DFT results

r²SCAN+rVV10 predicts that the reaction Zn-O + H2O → Zn-OH + H-O of one molecule with one Zn-O bond in Zn2SiO4 in the amorphous state (single typical site, bond length 2.07 Å, first shell of target Zn: 5 O, of leaving O: 1 Si and 3 Zn, angles to the bond at O: 96°, 117°, 121°) (remark: a learned potential made the glass; other bonds change too; rough, as the saddle's unstable mode wasn't resolved; a higher saddle may lie on the way) has a zero-point correction to the transition-state energy (relative to the free gas and the empty glass) of 0.05 eV. HSE06 gives C on O's site next to a vacancy of O in HfO2 (Pca21) (in its lowest form at each charge) (remark: its two charges lie on unlike sites or axes; not checked against measurements) a transition level above the valence band top at a hydrostatic volume change of -1.5% (0/-2) of 4.525 eV, a transition level above the valence band top at a hydrostatic volume change of +1.5% (0/-2) of 4.493 eV, a transition level above the valence band top at -2% biaxial strain in the (001) plane (0/-2) of 4.625 eV, a transition level above the valence band top at +2% biaxial strain in the (001) plane (0/-2) of 4.393 eV, a transition level above the valence band top at -1% strain under uniaxial stress along [100] (0/-2) of 4.550 eV and a transition level above the valence band top at +1% strain under uniaxial stress along [100] (0/-2) of 4.468 eV. HSE06 predicts that Se-site Si in free-standing 1T-PtSe2 single layer has a most stable charge with Fermi level in mid gap of 0.00 e, a highest stable charge of 0.00 e and a lowest stable charge of -1 e. ωB97M-V//PBE0-D3(BJ) gives the gas-phase reaction TaF4(NEtMe) → TaHF4 + MeN=CHMe (remark: not checked against measurements; the saddle lies below the separated products) an activation enthalpy at 298 K (one step) of 162.9 kJ/mol, a Gibbs energy of activation at 298 K and 1 bar (one step) of 167 kJ/mol, a Gibbs energy of activation at 500 K and 1 bar (one step) of 168 kJ/mol and a Gibbs energy of activation at 700 K and 1 bar (one step) of 169 kJ/mol. LAK + Boltzmann transport with a constant mean free path gives SnRhLa (P-62m) (r2SCAN lattice parameters and atomic positions) (remark: not checked against measurements) a transverse orbital magnetoresistance Δρ/ρ (averaged over three axes, with field times mean free path at 100 T nm) of 2.8 %, a transverse orbital magnetoresistance Δρ/ρ (averaged over three axes, with field times mean free path at 1000 T nm) of 59 %, a longitudinal orbital magnetoresistance Δρ/ρ (averaged over three axes, with field times mean free path at 100 T nm) of 1.4 % and a longitudinal orbital magnetoresistance Δρ/ρ (averaged over three axes, with field times mean free path at 1000 T nm) of 28 %. PBE0-D3(BJ)/SMD//B3LYP-D4 with no outer waters gives the aqueous conversion of [MoO2(O2)(H2O)2] (roughly trigonal prismatic, singlet, ligand bound by 2 O) to [MoO(O2)(OH)2(H2O)] (octahedral, singlet, ligand bound by 2 O) (balanced by liquid water; ligand, in any protonation state: peroxide) (remark: not checked against measurements) a standard Gibbs energy change at 25 °C of 2.1 kJ/mol. harmonic transition-state theory on rev-vdW-DF2 predicts that the reaction Me-amd* → CH3NC(CH3)NCH2* + H* on Ni(111) (Me-amd: N,N'-dimethylacetamidinate) (remark: this method missed its lab check on barriers) has a log10 of the forward rate constant in s⁻¹ (200 °C) of 8.7, a log10 of the forward rate constant in s⁻¹ (300 °C) of 9.5, a log10 of the forward rate constant in s⁻¹ (400 °C) of 10.1 and a log10 of the backward rate constant in s⁻¹ (300 °C, per site at unit coverages) of 6.8. HSE06 on r²SCAN+rVV10 geometries gives polar orthorhombic (Pca21) ZrO2 with Ca on 3.12% of the cation sites and compensating vacancies on 1.56% of the O sites ((111) film, 0% biaxial strain, Zr31CaO63 SQS cell, homogeneous polarization switching via the tetragonal phase) (remark: not checked against measurements) a switching barrier of 30.9 meV per formula unit. rev-vdW-DF2 predicts that B2* → 2 B* on Mo(110) (remark: this method missed its lab check; the saddle has no imaginary mode on a rigid slab) has an activation barrier from the adsorbed reactant of 0.51 eV. transition-state theory on rev-vdW-DF2//r²SCAN+rVV10 gives MoCl5 adsorbed on a full inhibitor layer of aniline (bound by aniline + OH* → C6H6N* + H2O; 2.3 per nm²), less one molecule per cell, on hydroxylated monoclinic ZrO2(-111) with 4.5 bridging OH nm⁻² (in-plane cell area 1.33 nm²) (remark: not checked against measurements; with estimated vibrations) a Arrhenius activation energy of molecular desorption (400 °C) of 1.93 eV, a log10 of the rate constant of molecular desorption in s⁻¹ (250 °C) of -0.8, a log10 of the rate constant of molecular desorption in s⁻¹ (400 °C) of 3.3 and a log10 of the rate constant of molecular desorption in s⁻¹ (550 °C) of 5.9. HSE06 gives N-doped amorphous In-Ga-O (one N_O, In:Ga = 3:1) (In–O bond distances of 2.06, 2.07 and 2.10 Å at this oxygen site before the defect is introduced) (remark: a learned potential made the glass; not checked against measurements, and a related check on crystals missed; one site in one model) a reaction energy of filling the O vacancy (negative if favourable) (from ½N2, charge 0 when empty and -1 when filled, Fermi level at the conduction band minimum) of 1.72 eV and a reaction energy of filling the O vacancy (negative if favourable) (from ½N2, charge +2 when empty and -1 when filled, Fermi level at the conduction band minimum) of 2.37 eV. r²SCAN on HSE06 geometries predicts that Pt on Si's site in diamond cubic Si (Fd-3m) (charge +1, spin 1/2, about C3v symmetry, nucleus: Si with 4 Si at 2.35 to 2.36 Å, 3.8 Å from the atom with the most spin, mean of 3 alike) (remark: the isotropic part lacks core polarization) has an isotropic ²⁹Si hyperfine coupling a of -19.9 MHz and an axial ²⁹Si hyperfine coupling b (A∥ = a + 2b) of -4.07 MHz. transition-state theory on PBEsol gives a single Cu adatom at an A-type step on Cu(111) with W in every other edge site (remark: the same calculation in r2SCAN+rVV10 missed its lab check on barriers; the added element's arrangement is assumed; only a scale, as the barrier is under 3 kT) a rate per path of hopping on the terrace (250 °C) of 2.1e+11 s⁻¹ and a rate per path of hopping on the terrace (400 °C) of 3.6e+11 s⁻¹. RPBE predicts that diffusion of the Si self-interstitial in bulk fluorite NiSi2 (remark: not checked against measurements; the defect's lowest form includes an antisite, and might come apart) has a migration barrier of 0.88 eV. ωB97M-V//ωB97X-D3(BJ) predicts that the gas-phase silylation reaction ZrCl4 + SiH2Cl2 → Zr(SiHCl2)Cl3 + HCl (remark: not checked against measurements) has a reaction enthalpy at 298 K of 188.4 kJ/mol, a Gibbs energy of reaction at 100 °C and 1 bar of 188.4 kJ/mol, a Gibbs energy of reaction at 200 °C and 1 bar of 189.0 kJ/mol, a Gibbs energy of reaction at 300 °C and 1 bar of 189.5 kJ/mol and a Gibbs energy of reaction at 400 °C and 1 bar of 189.9 kJ/mol. HISS predicts that P_{O} in alpha-Al2O3 (R-3c) (net spin moment: 0 μB for charge +7, 1 μB for charge +6) (remark: it has rearranged away from the named sites; one charge is never the lowest (negative U); the same atoms are lower as another defect; an unsure charge correction; such values missed their lab check) has an emission width at 0 K (electron capture at charge +7) of 0.73 eV and an emission width at 0 K (hole capture at charge +6) of 0.82 eV.